Q: What does PBEsol+DMFT give for a neutral Co vacancy (4-fold site) in PtCoGe (P3m1) (supercell of 36 atoms)?
A: The maximum dynamically screened moment of a d shell in the paramagnetic state is 0.391 Bohr magnetons and the maximum equal-time d-shell moment is 1.463 Bohr magnetons.

Q: What does PBEsol+DMFT give for Mo2CrRuN4 (P-3m1)?
A: The maximum dynamically screened moment of a d shell in the paramagnetic state is 0.835 Bohr magnetons, the maximum equal-time d-shell moment is 2.065 Bohr magnetons and the quasi-particle mass in units of the bare band mass is 1.490.

Task: estimate the PBEsol+DMFT result for Hf substituting for Ti (site 2 of 3) in ScTi5Co6 (C2/m) (1 in 10).
Answer: maximum dynamically screened moment of a d shell in the paramagnetic state 0.461 Bohr magnetons and maximum equal-time d-shell moment 1.622 Bohr magnetons

Task: estimate the PBEsol+DMFT result for Tl₂CuNiF₆ (P4/mmm) (remark: not the ground state).
Answer: maximum dynamically screened moment of a d shell in the paramagnetic state 1.924 Bohr magnetons and maximum equal-time d-shell moment 1.943 Bohr magnetons